amorphous oxide of In and Ga in the atomic ratio 1:5, Ga atom (bonded to 4 O; 2.75 Å from the defect) at an O vacancy (charge +2; the missing O was bonded to 4 Ga; nearest metals Ga at 2.2 Å, Ga at 2.2 Å, Ga at 2.5 Å, Ga at 2.7 Å and Ga at 3.5 Å) by r2SCAN (remark: not checked against measurements; a learned potential made the glass; without the cell's charged background, about 0.2 eV higher per unit of positive charge; with the core hole its sign may differ) -> initial-state Ga 1s binding energy relative to the average for gallium in the defect-free film -0.59 eV, initial-state chemical shift of the Ga 1s XPS binding energy from the same atom's defect-free value -0.40 eV
amorphous Ga-Zn oxide (Ga:Zn = 5:1), Ga atom (bonded to 4 O; 3.69 Å from the defect) at an O vacancy (charge +2; the missing O was bonded to 3 Ga; nearest metals Ga at 2.3 Å, Ga at 2.3 Å, Ga at 2.6 Å, Ga at 2.8 Å and Ga at 3.5 Å) by r2SCAN (remark: not checked against measurements; a learned potential made the glass; without the cell's charged background, about 0.2 eV higher per unit of positive charge; with the core hole its sign may differ) -> initial-state Ga 1s binding energy relative to the average for gallium in the defect-free film -0.07 eV, initial-state chemical shift of the Ga 1s XPS binding energy from the same atom's defect-free value -0.21 eV
a-InGaZnO4 (low density, 5.24 g/cc), Ga atom (bonded to 4 O; 3.84 Å from the defect) at interstitial H (charge -1; as a hydroxyl; nearest metals Zn at 2.5 Å, In at 2.7 Å, In at 2.7 Å, Zn at 3.1 Å and In at 3.3 Å) by r2SCAN (remark: not checked against measurements; a learned potential made the glass; it may ionize in a larger cell; metals trap two of the electrons, and in HSE06 such forms are almost never as stable as charge +1; includes a lasting rearrangement of the glass; without the cell's charged background, about 0.2 eV higher per unit of positive charge; with the core hole its sign may differ) -> initial-state Ga 1s binding energy relative to the average for gallium in the defect-free film -0.21 eV, initial-state chemical shift of the Ga 1s XPS binding energy from the same atom's defect-free value -0.11 eV
Ga2O3 in the amorphous phase, Ga atom (bonded to 4 O; 2.77 Å from the defect) at interstitial H (charge +1; as a hydroxyl; nearest metals Ga at 2.3 Å, Ga at 2.3 Å, Ga at 2.8 Å, Ga at 2.8 Å and Ga at 3.2 Å) by r2SCAN (remark: not checked against measurements; a learned potential made the glass; without the cell's charged background, about 0.2 eV higher per unit of positive charge; with the core hole its sign may differ) -> initial-state Ga 1s binding energy relative to the average for gallium in the defect-free film -0.06 eV, initial-state chemical shift of the Ga 1s XPS binding energy from the same atom's defect-free value 0.12 eV
amorphous In-Ga-Zn-O (In:Ga:Zn = 1:2:1), Ga atom (bonded to 5 O; to 4 O without the defect; 2.43 Å from the defect) at interstitial H (charge -1; as a hydroxyl; nearest metals Ga at 2.4 Å, In at 2.5 Å, Ga at 3.0 Å, In at 3.3 Å and Ga at 3.3 Å) by r2SCAN (remark: not checked against measurements; a learned potential made the glass; metals trap two of the electrons, and in HSE06 such forms are almost never as stable as charge +1; includes a lasting rearrangement of the glass; without the cell's charged background, about 0.2 eV higher per unit of positive charge; with the core hole its sign may differ) -> initial-state Ga 1s binding energy relative to the average for gallium in the defect-free film 0.26 eV, initial-state chemical shift of the Ga 1s XPS binding energy from the same atom's defect-free value -0.04 eV
amorphous In-Ga-Zn oxide (In:Ga:Zn = 2:2:1), Ga atom (bonded to 4 O; 2.78 Å from the defect) at interstitial H (charge -1; as H on metal; nearest metals In at 1.8 Å, In at 2.0 Å, Ga at 2.8 Å, In at 3.1 Å and Zn at 3.2 Å) by r2SCAN (remark: not checked against measurements; a learned potential made the glass; usually not the lowest form at this charge; without the cell's charged background, about 0.2 eV higher per unit of positive charge; with the core hole its sign may differ) -> initial-state Ga 1s binding energy relative to the average for gallium in the defect-free film 0.52 eV, initial-state chemical shift of the Ga 1s XPS binding energy from the same atom's defect-free value 0.06 eV
amorphous In-Ga-Zn-O (In:Ga:Zn = 1:3:2), Ga atom (bonded to 4 O; 3.89 Å from the defect) at interstitial H (charge -1; as a hydroxyl; nearest metals Zn at 2.5 Å, In at 2.7 Å, Ga at 2.8 Å, In at 2.8 Å and In at 3.0 Å) by r2SCAN (remark: not checked against measurements; a learned potential made the glass; metals trap two of the electrons, and in HSE06 such forms are almost never as stable as charge +1; includes a lasting rearrangement of the glass; without the cell's charged background, about 0.2 eV higher per unit of positive charge; with the core hole its sign may differ) -> initial-state Ga 1s binding energy relative to the average for gallium in the defect-free film 0.18 eV, initial-state chemical shift of the Ga 1s XPS binding energy from the same atom's defect-free value -0.12 eV
amorphous In-Ga-Zn oxide (In:Ga:Zn = 1:3:6), Ga atom (bonded to 4 O; 3.98 Å from the defect) at an O vacancy (charge 0; the missing O was bonded to 1 Ga and 3 Zn; nearest metals Zn at 2.1 Å, Zn at 2.1 Å, Zn at 2.5 Å, Ga at 2.6 Å and Ga at 3.1 Å) by r2SCAN (remark: not checked against measurements; a learned potential made the glass; with the core hole its sign may differ) -> initial-state Ga 1s binding energy relative to the average for gallium in the defect-free film 0.18 eV, initial-state chemical shift of the Ga 1s XPS binding energy from the same atom's defect-free value 0.10 eV
amorphous oxide of In and Ga in the atomic ratio 1:1, Ga atom (bonded to 4 O; to 5 O without the defect; 2.57 Å from the defect) at an O vacancy holding two H (charge +2; as one H on metal and a hydroxyl; the missing O was bonded to 1 In and 2 Ga; nearest metals In at 2.0 Å, Ga at 2.2 Å, Ga at 2.2 Å, Ga at 3.2 Å and In at 3.3 Å) by r2SCAN (remark: not checked against measurements; a learned potential made the glass; the structure isn't a minimum in HSE06; without the cell's charged background, about 0.2 eV higher per unit of positive charge; with the core hole its sign may differ) -> initial-state Ga 1s binding energy relative to the average for gallium in the defect-free film 0.52 eV, initial-state chemical shift of the Ga 1s XPS binding energy from the same atom's defect-free value 0.50 eV
amorphous Ga-Zn oxide (Ga:Zn = 1:1), Ga atom (with a share of the trapped electrons; neighbours O at 1.82, 1.88 and 1.91 Å; nearest metal Zn at 2.57 Å; 1.77 Å from the defect) at an O vacancy (charge 0; the missing O was bonded to 2 Ga and 2 Zn; nearest metals Zn at 1.7 Å, Ga at 1.8 Å, Ga at 1.8 Å, Zn at 2.6 Å and Zn at 3.1 Å) by r2SCAN (remark: not checked against measurements; a learned potential made the glass; with the core hole its sign may differ) -> initial-state Ga 1s binding energy relative to the average for gallium in the defect-free film 0.06 eV, initial-state chemical shift of the Ga 1s XPS binding energy from the same atom's defect-free value 0.04 eV
amorphous In-Ga-Zn-O (In:Ga:Zn = 1:4:1), Ga atom (bonded to 6 O; to 5 O without the defect; 3.97 Å from the defect) at an O vacancy (charge +2; the missing O was bonded to 1 In and 2 Ga; nearest metals Ga at 2.4 Å, In at 2.5 Å, Ga at 2.9 Å, Ga at 2.9 Å and Ga at 3.3 Å) by r2SCAN (remark: not checked against measurements; a learned potential made the glass; without the cell's charged background, about 0.2 eV higher per unit of positive charge; with the core hole its sign may differ) -> initial-state Ga 1s binding energy relative to the average for gallium in the defect-free film 0.12 eV, initial-state chemical shift of the Ga 1s XPS binding energy from the same atom's defect-free value 0.27 eV
amorphous In-Ga-Zn-O (In:Ga:Zn = 1:1:2), Ga atom (bonded to 6 O; 3.80 Å from the defect) at interstitial H (charge +1; as a hydroxyl; nearest metals Zn at 2.2 Å, Zn at 2.5 Å, In at 2.6 Å, In at 2.8 Å and In at 2.8 Å) by r2SCAN (remark: not checked against measurements; a learned potential made the glass; without the cell's charged background, about 0.2 eV higher per unit of positive charge; with the core hole its sign may differ) -> initial-state Ga 1s binding energy relative to the average for gallium in the defect-free film -0.15 eV, initial-state chemical shift of the Ga 1s XPS binding energy from the same atom's defect-free value 0.09 eV
amorphous In-Ga-Zn-O (In:Ga:Zn = 2:3:1), Ga atom (bonded to 6 O; 3.79 Å from the defect) at an O vacancy holding one H (charge -1; as H on metal; the missing O was bonded to 2 In and 1 Ga; nearest metals Ga at 1.8 Å, In at 2.2 Å, In at 2.2 Å, Ga at 3.4 Å and In at 3.5 Å) by r2SCAN (remark: not checked against measurements; a learned potential made the glass; it may ionize in a larger cell; metals trap two of the electrons, and in HSE06 such forms are almost never as stable as charge +1; includes a lasting rearrangement of the glass; without the cell's charged background, about 0.2 eV higher per unit of positive charge; with the core hole its sign may differ) -> initial-state Ga 1s binding energy relative to the average for gallium in the defect-free film -0.20 eV, initial-state chemical shift of the Ga 1s XPS binding energy from the same atom's defect-free value -0.01 eV